{"compound": "β-ZrF4(100)", "system": "reaction Zr* + F* + HI(g) → ZrI* + HF(g) at a top Zr atom (originally bonded to 6 F), 1.54 nm² cell", "method": "r²SCAN+rVV10", "remark": "not checked against measurements", "reaction energy for uptake of the ligand [eV]": 0.37}
{"compound": "hydroxylated α-cristobalite SiO2(101) with 4.9 single silanols per nm²", "system": "reaction O-SiH3* + H2O → O-SiH2(OH)* + H2 (co-reactant's ligand exchange; following O-H* + SiH3(NiPr2) → O-SiH3* + HNiPr2; the grafted Si is bonded to one O of the surface), cell cross-section 1.63 nm² parallel to the surface", "method": "r²SCAN+rVV10", "lower bound on ν_imag at the transition state [1/cm]": 998}